DFT results

[RPBE//rev-vdW-DF2] (10-10)-oriented Ni2Al3 surface (P-3m1), outer planes as cut: AlNi/AlNi/Al/AlNi at depths of 0.0/1.2/2.3/3.5 Å, axes: 4.0 × 4.0 × 4.9 Å (remark: not checked against measurements): specific surface energy (at mid-range chemical potentials) = 1.9 J/m^2
[HSE06 on r²SCAN geometries] amorphous In-Ga-O with In:Ga = 1:1, In atom (neighbours O at 2.05, 2.06, 2.16, 2.25 and 2.42 Å; nearest metal Ga at 3.04 Å; 2.44 Å from the defect) at an O vacancy (charge +1; the missing O was bonded to 3 In; nearest metals In at 2.0 Å, In at 2.0 Å, In at 2.4 Å, Ga at 3.2 Å and In at 3.5 Å) (remark: not checked against measurements; a learned potential made the glass; this method's Ga and In couplings were 30 to 70% too small in two measured radicals; the isotropic part lacks core polarization; this form is never the stable one in HSE06): Fermi contact term for ¹¹⁵In = 223 MHz, weakest principal hyperfine coupling to the indium-115 nucleus = 216 MHz, middle eigenvalue of the In-115 hyperfine matrix (ordered by magnitude) = 218 MHz, strongest principal hyperfine coupling to the indium-115 nucleus = 234 MHz